Computed values

| compound | system | method | remark | result |
|---|---|---|---|---|
| aqueous cleavage of the Si-O bond of Si(CH=CH2)(CH3)2-OSiH3 (a cluster model of a silylated oxide or low-k film) by HF with H3O⁺ | adduct-free direct pathway, 1 M etchant as a preformed complex, 3 added explicit waters | LC-ωPBE-D3(BJ)/SMD//B3LYP-D4 | this method missed its lab check; the change with temperature is unreliable | log10 k (Eyring, per bond, k in s⁻¹, 80 °C, 1 M preassociated etchant) -0.9 |
| the aqueous oxidation of the In-P bond of In(OH)2(H2O)-PH2 (a cluster model of InP) by H2O2 | 3 further explicit waters, etchant at 1 mol/L, multistep oxidation | PBE0-D3(BJ)/SMD//B3LYP-D4 | this method missed its lab check; the change with temperature is unreliable; B3LYP-D4 and ωB97M-V disagree, so the saddle may be misplaced; the metal has fewer neighbors than in many solids, so may react far more easily than its film; the metal may hold too few waters; ωB97M-V's barriers on metals are below measured ones | log10 of the pseudo-first-order Eyring rate constant per bond in s⁻¹ at 80 °C and 1 mol/L etchant -2.5 |
| the aqueous cleavage of the Ge-O bond of GeH2(GeH3)-OH (a cluster model of germanium) by OH⁻ | 3 further explicit waters, etchant at 1 mol/L, associative path | r2SCAN-D4/SMD//B3LYP-D4 | this method missed its lab check; the change with temperature is unreliable | log10 of the pseudo-first-order Eyring rate constant per bond in s⁻¹ at 80 °C and 1 mol/L etchant 6.2 |
| aqueous cleavage of the Si-N bond of Si(OPO(OH)2)(OH)2-NHSiH3 (a cluster model of nitride in phosphoric acid) by H3PO4 with H3O⁺ | 3 more waters included explicitly, 1 mol dm⁻³ etchant with its components already associated, proceeds associatively | r2SCAN-D4/SMD//B3LYP-D4 | this method missed its lab check; the change with temperature is unreliable; ωB97M-V's Si-N barriers are far below those from measured etch rates | log10 k (Eyring, per bond, k in s⁻¹, 80 °C, 1 M preassociated etchant) 9.1; log10 k (Eyring, per bond, k in s⁻¹, 160 °C, 1 M preassociated etchant) 8.6 |
| reaction in which HF, acting with the H3O⁺ cation, splits the Y–O bond of Y(OH)2(H2O)–OSi(OH)3 (a cluster model of yttrium silicate) in water | 3 extra explicit H2O, [preassociated etchant] = 1 M, via initial coordination of the entering group to the metal | r2SCAN-D4/SMD//B3LYP-D4 | this method missed its lab check; the metal has fewer neighbors than in many solids, so may react far more easily than its film; the metal may hold too few waters; ωB97M-V's barriers on metals are below measured ones; forms with a further bridge, which can be much lower, were left out | log10 k (Eyring, per bond, k in s⁻¹, 25 °C, 1 M preassociated etchant) 5.4 |
| cleavage of the Mo–O bond by H3PO4 in water for the MoO2(OH)-OMoO2OH cluster model of MoO3 | 4 added explicit waters, c(etchant) = 1 mol/L, via initial addition of the new group to the metal | PBE0-D3(BJ)/SMD//B3LYP-D4 | this method missed its lab check; the change with temperature is unreliable; the metal has fewer neighbors than in many solids, so may react far more easily than its film; the metal may hold too few waters; ωB97M-V's barriers on metals are below measured ones; forms with a further bridge, which can be much lower, were left out | log10 of the pseudo-first-order Eyring rate constant per bond in s⁻¹ at 80 °C and 1 mol/L etchant 7.1; log10 of the pseudo-first-order Eyring rate constant per bond in s⁻¹ at 160 °C and 1 mol/L etchant 6.9 |
| aqueous-phase hydrolysis of the Ta-O linkage by water in the TaO(OH)2-OTaO(OH)2 cluster representing Ta2O5 | etchant at 1 mol/L, no additional explicit waters, hydrolysis path | ωB97M-V/C-PCM//B3LYP-D4 | this method missed its lab check; the change with temperature is unreliable; the metal has fewer neighbors than in many solids, so may react far more easily than its film; the metal may hold too few waters; ωB97M-V's barriers on metals are below measured ones; forms with a further bridge, which can be much lower, were left out | log10 of the pseudo-first-order Eyring rate constant per bond in s⁻¹ at 80 °C in pure water 4.6; log10 of the pseudo-first-order Eyring rate constant per bond in s⁻¹ at 160 °C in pure water 6.1 |
| HF2⁻-induced rupture of the Si–Si bond in the model SiGe cluster SiF3-Si(SiH3)(GeH3)2 in water | 1 M etchant, 3 more waters treated explicitly, associative channel | PBE0-D3(BJ)/SMD//B3LYP-D4 | this method missed its lab check; the change with temperature is unreliable; a lower path may exist | log10 of the pseudo-first-order Eyring rate constant per bond in s⁻¹ at 80 °C and 1 mol/L etchant 6.5 |
| Si-Br bond breaking on halogen-etched silicon with H2O as the attacking species (Si(SiH3)3-Br cluster, aq.) | no additional explicit waters, 1 M etchant, direct pathway without adduct formation | LC-ωPBE-D3(BJ)/SMD//B3LYP-D4 | this method missed its lab check; the change with temperature is unreliable; rough, as its top isn't a saddle | log10 of the pseudo-first-order Eyring rate constant per bond in s⁻¹ at 80 °C in pure water -4.5; log10 of the pseudo-first-order Eyring rate constant per bond in s⁻¹ at 160 °C in pure water -2.0 |
| breaking of the Ga-O bond in a cluster model of Ga2O3, GaF2(H2O)-OGa(OH)2(H2O), on reaction with F⁻ in the aqueous phase | 3 added explicit waters, c(etchant) = 1 mol/L, via initial addition of the new group to the metal | LC-ωPBE-D3(BJ)/SMD//B3LYP-D4 | this method missed its lab check; the change with temperature is unreliable; the metal has fewer neighbors than in many solids, so may react far more easily than its film; the metal may hold too few waters; ωB97M-V's barriers on metals are below measured ones; forms with a further bridge, which can be much lower, were left out | log10 of the pseudo-first-order Eyring rate constant per bond in s⁻¹ at 80 °C and 1 mol/L etchant 7.6 |
| oxidation of the Si–C bond in Si(OSiH3)(OH)2-CH3 (a cluster model of a low-k organosilicate dielectric) by aqueous H2SO5 | multi-step oxidation pathway, 3 extra explicit waters, 1 mol L⁻¹ pre-associated etchant | LC-ωPBE-D3(BJ)/SMD//B3LYP-D4 | this method missed its lab check; the change with temperature is unreliable | log10 k (Eyring, per bond, k in s⁻¹, 80 °C, 1 M preassociated etchant) -14.5; log10 k (Eyring, per bond, k in s⁻¹, 130 °C, 1 M preassociated etchant) -12.3 |
| aqueous oxidation of the Si-H bond of Si-H at a corner of a ten-atom cage cut from silicon and capped with H, as on a (111) face (a cluster model of silicon) by H2O2 with NH3 | multi-step oxidation pathway, 3 extra explicit waters, 1 mol L⁻¹ pre-associated etchant | PBE0-D3(BJ)/SMD//B3LYP-D4 | this method missed its lab check; the change with temperature is unreliable | log10 k (Eyring, per bond, k in s⁻¹, 80 °C, 1 M preassociated etchant) -3.5 |
| aqueous cleavage of the Si-O bond of Si(CH2Cl)(CH3)2-OSiH3 (a cluster model of a silylated oxide or low-k film) by water (helped by H3PO4) | with 3 extra water molecules treated explicitly, 1 mol L⁻¹ etchant, direct pathway involving no adduct | LC-ωPBE-D3(BJ)/SMD//B3LYP-D4 | this method missed its lab check; the change with temperature is unreliable | log10 of the pseudo-first-order Eyring rate constant per bond in s⁻¹ at 80 °C and 1 mol/L etchant -3.9; log10 of the pseudo-first-order Eyring rate constant per bond in s⁻¹ at 160 °C and 1 mol/L etchant -2.7 |
| HF-assisted H2O2 oxidation of the Si–H bond in Si(SiH3)2(OH)-H in water (Si cluster model) | multi-step oxidation pathway, 3 extra explicit waters, 1 mol L⁻¹ pre-associated etchant | DLPNO-CCSD(T)/CBS//B3LYP-D4 plus ωB97M-V/SMD solvation | this method missed its lab check; the change with temperature is unreliable | log10 k (Eyring, per bond, k in s⁻¹, 80 °C, 1 M preassociated etchant) -5.4 |
| acid hydrolysis of the Ti–N bond by aqueous H3O⁺ in the Ti(OH)3-NHTi(OH)3 cluster model of an oxidized titanium nitride surface | 1 M etchant, +3 explicit H2O, hydrolytic cleavage | ωB97M-V/C-PCM//B3LYP-D4 | this method missed its lab check; the change with temperature is unreliable; rough, as its top isn't a saddle; the metal has fewer neighbors than in many solids, so may react far more easily than its film; the metal may hold too few waters; ωB97M-V's barriers on metals are below measured ones; forms with a further bridge, which can be much lower, were left out | log10 of the pseudo-first-order Eyring rate constant per bond in s⁻¹ at 80 °C and 1 mol/L etchant 8.2; log10 of the pseudo-first-order Eyring rate constant per bond in s⁻¹ at 160 °C and 1 mol/L etchant 9.1 |
| breaking of the Ge-O bond in a cluster model of GeO2, Ge(OH)3-OGe(OH)3, on reaction with F⁻ in the aqueous phase | without additional explicit water molecules, etchant 1 mol L⁻¹, associative route | LC-ωPBE-D3(BJ)/SMD//B3LYP-D4 | this method missed its lab check; the change with temperature is unreliable; the vibrations don't confirm a saddle; with so few waters the barrier may be far off | log10 of the pseudo-first-order Eyring rate constant per bond in s⁻¹ at 80 °C and 1 mol/L etchant 3.6 |